DFT results

Task: estimate the r2SCAN + SOC result for Sr3UN4 [P2/c].
Answer: VB spin splitting 0.00 meV, valence-band spin-splitting constant 0.00 eV Å, conduction-electron spin splitting 0.00 meV and conduction-band spin-splitting coefficient α 0.00 eV Å

Task: estimate the r²SCAN result for Sc2Ni6Si [P-3m1].
Answer: product of resistivity and electron mean free path along the least favourable axis 21.2 ×10⁻¹⁶ Ω m²

Task: estimate the r2SCAN+U+rVV10 result for haydeeite (Cu3Mg(OH)6Cl2).
Answer: E above hull 0.0 meV atom⁻¹ and ρ_calc 3.39 g cm⁻³

Task: estimate the r2SCAN+U result for BaV3O8 [P-1].
Answer: average electron effective mass 4.50 m₀